Computed values

r2SCAN+rVV10 predicts that triclinic VS4At in P-1 has a first-neighbor distance r(S–S) of 2.04 angstrom, a shortest V–S bond length of 2.40 angstrom and a first-neighbor distance r(At–At) of 3.14 angstrom.
DFT-r2SCAN gives monoclinic Er3NiSi3 in C2/m a shortest Ni–Si bond length of 2.36 angstrom, a first-neighbor distance r(Si–Si) of 2.48 angstrom and a shortest Er–Si bond length of 2.88 angstrom.
DFT-r2SCAN gives monoclinic La4CoAg in C2/c a shortest La–Co bond length of 2.64 angstrom and a shortest La–Ag bond length of 3.20 angstrom.
r2SCAN+rVV10 predicts that C20H32Cl2MnN4O12 in P-1 has a shortest H–O bond length of 0.97 angstrom, a shortest H–C bond length of 1.08 angstrom, a shortest N–O bond length of 1.30 angstrom, a first-neighbor distance r(C–C) of 1.37 angstrom, a shortest H–Cl bond length of 2.10 angstrom and a shortest Mn–O bond length of 2.14 angstrom.
DFT-r2SCAN predicts that orthorhombic BaAgIn2Ge in Imm2 has a shortest In–Ge bond length of 2.74 angstrom, a shortest Ag–Ge bond length of 2.85 angstrom and a shortest Ba–Ge bond length of 3.56 angstrom.
DFT-r2SCAN gives TaV2B in Cmcm a shortest V–B bond length of 2.24 angstrom and a shortest Ta–B bond length of 2.47 angstrom.
DFT-r2SCAN gives tetragonal Zr5Al2Sn in I4/mcm a first-neighbor distance r(Al–Al) of 2.77 angstrom, a shortest Zr–Al bond length of 2.88 angstrom and a shortest Zr–Sn bond length of 3.05 angstrom.
DFT-r2SCAN gives cubic YMo2 in Fd-3m a first-neighbor distance r(Mo–Mo) of 2.76 angstrom and a shortest Y–Mo bond length of 3.23 angstrom.
DFT-r2SCAN predicts that triclinic Pd8CuAu3 in P1 has a shortest Cu–Au bond length of 2.71 angstrom and a first-neighbor distance r(Pd–Pd) of 2.71 angstrom.
DFT-r2SCAN predicts that trigonal ScAu2Zn2Ga in P-3m1 has a shortest Au–Zn bond length of 2.59 angstrom and a shortest Sc–Ga bond length of 2.91 angstrom.
DFT-r2SCAN gives tetragonal Mg2HfZr2 in I4/mmm a first-neighbor distance r(Mg–Mg) of 3.14 angstrom and a shortest Hf–Zr bond length of 3.15 angstrom.
DFT-r2SCAN gives orthorhombic Ba3CrN3 in Cmcm a shortest Cr–N bond length of 1.73 angstrom and a shortest Ba–N bond length of 2.72 angstrom.
r2SCAN+rVV10 predicts that RbLiLaBr5 in C2/c has a shortest Li–Br bond length of 2.50 angstrom, a shortest La–Br bond length of 2.93 angstrom and a shortest Rb–Br bond length of 3.35 angstrom.
DFT-r2SCAN predicts that hexagonal Mg5Zn3 in P63/mcm has a shortest Mg–Zn bond length of 2.76 angstrom.
DFT-r2SCAN gives monoclinic K3Tb2ErO6 in C2/m a shortest Er–O bond length of 2.28 angstrom, a shortest Tb–O bond length of 2.32 angstrom and a shortest K–O bond length of 2.77 angstrom.
DFT-r2SCAN predicts that tetragonal Ba2PdAu3Al4 in P-4m2 has a shortest Au–Al bond length of 2.59 angstrom, a shortest Pd–Al bond length of 2.59 angstrom and a shortest Ba–Pd bond length of 3.47 angstrom.
r2SCAN+rVV10 gives tetragonal Ba5Sb3H in I4/mcm a shortest Ba–H bond length of 2.63 angstrom and a shortest Ba–Sb bond length of 3.39 angstrom.
DFT-r2SCAN gives rhombohedral Fr2KAl3F12 in R-3m a shortest Al–F bond length of 1.76 angstrom, a shortest K–F bond length of 2.59 angstrom and a shortest Fr–F bond length of 3.07 angstrom.
DFT-r2SCAN gives orthorhombic strontium hafnium sulfide (SrHfS3) in Pmc21 a shortest Hf–S bond length of 2.49 angstrom and a shortest Sr–S bond length of 3.06 angstrom.
DFT-r2SCAN gives monoclinic Co7Sn8 in P2/m a shortest Co–Sn bond length of 2.50 angstrom and a first-neighbor distance r(Co–Co) of 2.51 angstrom.
r2SCAN+rVV10 predicts that tetragonal Sr4BiNTe in I4mm has a shortest Sr–N bond length of 2.49 angstrom, a shortest Sr–Te bond length of 3.37 angstrom and a shortest Sr–Bi bond length of 3.41 angstrom.
DFT-r2SCAN gives monoclinic K2Ga2As2O in C2/m a shortest Ga–O bond length of 1.88 angstrom, a shortest Ga–As bond length of 2.49 angstrom and a shortest K–O bond length of 2.91 angstrom.
r2SCAN+rVV10 gives Sr8NiCu2 in C2/m a first-neighbor distance r(Cu–Cu) of 2.43 angstrom, a shortest Sr–Ni bond length of 2.88 angstrom and a shortest Sr–Cu bond length of 3.11 angstrom.
DFT-r2SCAN predicts that tetragonal MnCuZn4 in P4/mmm has a shortest Cu–Zn bond length of 2.53 angstrom, a first-neighbor distance r(Zn–Zn) of 2.65 angstrom and a shortest Mn–Zn bond length of 2.69 angstrom.